Computed values

ScGa3Al2N6 in R3, C substituting for N (site 2 of 4), 1 in 24
functional: LDA
net magnetic moment of the simulation cell (spin only): 1 μB
largest local spin magnetic moment μ_spin: 0.445 μB

Ba₃Zr₂PbO₉ in P3̄m1, No. 164, Sc incorporated on the Zr sublattice, 1-in-6 replacement
functional: PBEsol
net magnetic moment of the simulation cell (spin only): 0.996 μB
largest local spin magnetic moment μ_spin: 0.065 μB

CsRb2IrO4 in I-4m2, S substituting for O, 1 in 16
functional: HLE16
net magnetic moment of the simulation cell (spin only): 7.996 μB
largest local spin magnetic moment μ_spin: 0.892 μB

RbYIn2Cl6 in R3, neutral H interstitial, 30-atom cell
functional: AM05
net magnetic moment of the simulation cell (spin only): 1 μB
largest local spin magnetic moment μ_spin: 0.366 μB

SrZrO3 in Pnma, Bi substituting for Sr, 1 in 8
functional: PBEsol
net magnetic moment of the simulation cell (spin only): 1 μB

Sc₃Ir₂Co in P3̄m1, No. 164, Zr incorporated on the Sc sublattice (next to 1 Co and 7 Ir), 5.56% Zr substitution
functional: HSE06
remark: doubtful
net magnetic moment of the simulation cell (spin only): 3.566 μB

MnGaGe in P4/nmm, Ag substituting for Mn, 1 in 8
functional: PBEsol+SOC
remark: doubtful: the result may owe much to the strain of another method's geometry
net magnetic moment of the simulation cell (spin only): 16.63 μB
largest local spin magnetic moment μ_spin: 2.641 μB

ordered In₂S₁.₅Se₁.₅ in Cm, No. 8, neutral In monovacancy (site 4 of 4), 30-atom host supercell
functional: r2SCAN+D4
net magnetic moment of the simulation cell (spin only): 1 μB
largest local spin magnetic moment μ_spin: 0.402 μB

ordered In₀.₂₅Al₀.₇₅P₀.₆₂₅As₀.₃₇₅ in P3m1, No. 156, neutral In antisite on the P site (site 5 of 5), 48-atom host supercell
functional: PBEsol
remark: doubtful: the moment doesn't fit the electron count, so bands are partly filled on this k-mesh
net magnetic moment of the simulation cell (spin only): 1.748 μB
largest local spin magnetic moment μ_spin: 0.229 μB

LuAlO3 in Imma, neutral Li interstitial, 40-atom cell
functional: optB88-vdW
net magnetic moment of the simulation cell (spin only): 1 μB
largest local spin magnetic moment μ_spin: 0.224 μB

K₆InTe₄Cl in P6₃mc, No. 186, I incorporated on the Te sublattice (4-fold site), 1-in-8 replacement
functional: MS0
net magnetic moment of the simulation cell (spin only): 1 μB
largest local spin magnetic moment μ_spin: 0.242 μB

In2CrAlO6 in R3, Hg substituting for Al, 1 in 4
functional: HSE06
net magnetic moment of the simulation cell (spin only): 11 μB
largest local spin magnetic moment μ_spin: 2.620 μB

FeAsO₄ in C2, No. 5, Co incorporated on the Fe sublattice, 1-in-4 replacement
functional: r2SCAN
net magnetic moment of the simulation cell (spin only): 1 μB
largest local spin magnetic moment μ_spin: 3.893 μB

KAgOsCl₆ in P1, No. 1
functional: HSE06
net magnetic moment of the simulation cell (spin only): 6 μB
largest local spin magnetic moment μ_spin: 1.367 μB

corundum V₂O₃ in R3̄c, No. 167, Co incorporated on the vanadium sublattice, 1-in-16 replacement
functional: HSE12
net magnetic moment of the simulation cell (spin only): 32 μB
largest local spin magnetic moment μ_spin: 2.653 μB

orthorhombic LaInO₃, Na incorporated on the In sublattice, 1-in-8 replacement
functional: r2SCAN
net magnetic moment of the simulation cell (spin only): 2 μB
largest local spin magnetic moment μ_spin: 0.197 μB

Mn₂O₃ in Ia3̄, No. 206, neutral Mn monovacancy (site 1 of 2), 40-atom host supercell
functional: r2SCAN+rVV10
net magnetic moment of the simulation cell (spin only): 57 μB
largest local spin magnetic moment μ_spin: 3.465 μB

MnPdO₄ in C2/m, No. 12, neutral O monovacancy (next to 1 Mn and 2 Pd), 36-atom host supercell
functional: r2SCAN+rVV10
remark: not the ground state
net magnetic moment of the simulation cell (spin only): 18 μB
largest local spin magnetic moment μ_spin: 2.737 μB

CsMnO₆At in P312, No. 149, neutral Cu in an interstitial position, 27-atom host supercell
functional: r2SCAN
net magnetic moment of the simulation cell (spin only): 8 μB
largest local spin magnetic moment μ_spin: 2.697 μB

GdPd₂O₄ in I4₁/a, No. 88, neutral C in an interstitial position, 28-atom host supercell
functional: HISS
net magnetic moment of the simulation cell (spin only): 26 μB
largest local spin magnetic moment μ_spin: 6.933 μB

Re2S3Te in P-1, I substituting for S (site 2 of 3), 1 in 18
functional: LDA
net magnetic moment of the simulation cell (spin only): 1 μB
largest local spin magnetic moment μ_spin: 0.416 μB

BaSr3Zr4O12 in Pm, La substituting for Zr (site 1 of 2), 1 in 8
functional: r2SCAN+D3(BJ)-ATM
net magnetic moment of the simulation cell (spin only): 1 μB
largest local spin magnetic moment μ_spin: 0.165 μB

Sr₂OI₂ in Ibam, No. 72, Te incorporated on the I sublattice, 1-in-12 replacement
functional: TM
net magnetic moment of the simulation cell (spin only): 1 μB
largest local spin magnetic moment μ_spin: 0.368 μB

CsRbTeF₆ in P3, No. 143, neutral F monovacancy (4-fold site), 27-atom host supercell
functional: r2SCAN+D3(BJ)-ATM
net magnetic moment of the simulation cell (spin only): 1 μB
largest local spin magnetic moment μ_spin: 0.233 μB

Sr₂CuSi₂O₇ in P4̄2₁m, No. 113, La incorporated on the Sr sublattice, 1-in-8 replacement
functional: r2SCAN
net magnetic moment of the simulation cell (spin only): 3 μB
largest local spin magnetic moment μ_spin: 0.594 μB

K3ReH6 in Fm-3m, Rb substituting for K (6-fold site), 1 in 12
functional: r2SCAN
net magnetic moment of the simulation cell (spin only): 8 μB
largest local spin magnetic moment μ_spin: 1.936 μB

Ba₂P₇Br in P2₁/m, No. 11, neutral P monovacancy (site 5 of 5), 40-atom host supercell
functional: vdW-DF2
net magnetic moment of the simulation cell (spin only): 1 μB
largest local spin magnetic moment μ_spin: 0.309 μB

Rb₂TeN₂ in C2/c, No. 15, O incorporated on the N sublattice, 1-in-12 replacement
functional: PBEsol
net magnetic moment of the simulation cell (spin only): 1 μB
largest local spin magnetic moment μ_spin: 0.297 μB

LiNbO3-type ZnTiO₃, Fe incorporated on the Ti sublattice, 1-in-8 replacement
functional: PBEsol
net magnetic moment of the simulation cell (spin only): 4.001 μB
largest local spin magnetic moment μ_spin: 3.110 μB

Sr₃Al₂P₄ in C2/c, No. 15, Ti incorporated on the Al sublattice, 25% Ti substitution
functional: TPSS
net magnetic moment of the simulation cell (spin only): 1 μB
largest local spin magnetic moment μ_spin: 0.576 μB

BaO₆Br₂ in C2/c, No. 15, neutral Br monovacancy, 36-atom host supercell
functional: vdW-DF-cx
net magnetic moment of the simulation cell (spin only): 1 μB
largest local spin magnetic moment μ_spin: 0.389 μB

Te₄O₉ in R3̄, No. 148, Nb incorporated on the Te sublattice (6-fold site), 1-in-8 replacement
functional: PBEsol
remark: doubtful
net magnetic moment of the simulation cell (spin only): 0.206 μB
largest local spin magnetic moment μ_spin: 0.014 μB